Formula  Space group  System  experiment  Functional  Theoretical band gap [eV]
cubic RuPtAgAl intermetallic  F$\bar{4}$3m  -  -  PBEsol+DMFT  0.00
UNi2P2  I4/mmm  -  -  DFT (PBEsol)  0.00
Ta3Ge  I-4  on the lattice of Ta3Si  unstrained Ta3Ge (phase not stated): band gap = 0 eV (a metal, no gap)  HSE06 hybrid DFT  0.00
trigonal Y$_{2}$Pd$_{4}$In$_{3}$ intermetallic  P$\bar{3}$m1  -  -  AM05  0.00
cubic lithium molybdenum sulfide (Li$_{2}$MoS$_{4}$)  Fd$\bar{3}$m  -  -  GW (G0W0 from HSE06)  2.12
rhombohedral strontium bismuth telluride (Sr$_{3}$Bi$_{2}$Te$_{6}$)  R$\bar{3}$m  -  -  TASK  1.22
RuCoGe2Si2  R-3m  -  -  HSE06 hybrid DFT  0.00
tetragonal KHBr$_{2}$  I4/mcm  +4.5% shear strain between [001] and [100]  -  evGW0@r2SCAN  7.28